Calculated properties

With MEAM (force field), we obtain for Pd4Cu5 (I4/mmm) a mean atomic volume of 13 Å3/atom.
With BLYP, we obtain for V(Ga)⁰ in MgGa2 (Fd-3m) (supercell size: 48 atoms, chemical potential limit: Ga-rich) (remark: doubtful: it includes the strain energy of another functional's geometry) a defect formation energy of -1.3 eV.
Calculations on La3Zn2 (I4/mmm) with DFT (r2SCAN) yield an a-axis lattice constant of 3.820 Å, a c of 19.62 Å, a mass density of 6.349 g/cm3, an average nearest-neighbor distance of 3.210 Å and a shortest interatomic distance of 3.196 Å.
Calculations on the (010) surface plane of YInSe3 (P21/m) (6.2 Å slab) with GW (G0W0@PBE) yield a calculated band-gap energy of 3.2 eV.
Calculations on Mg3Zn2CdSe3Te3 (Cm) with PET-MAD-S 1.6 (machine-learned potential) yield a polycrystalline transverse sound velocity of 2.011 km s⁻¹ and a ΘD (elastic) of 219.4 K.
With DFT (r2SCAN), we obtain for V(Pd)⁰ (site 3 of 5) in NbFePd14 (P4/mmm) (32-atom supercell, elemental reference states) a defect formation energy of 1.6 eV.
With DFT-PBEsol, we obtain for the (001) surface of PuPt (Cmcm) (4.2 Å film) a DOS within ~0.2 eV of EF of 4.886 states/eV per atom and a spin polarization around the Fermi energy of 90.61 %.
Calculations on a (100) film of Sr2IrO3 (about 7 Å thick (on the ordered crystal's own axes), with Rh for the outermost Ir) with optB88-vdW yield an E_vac − EF of 1.6 eV.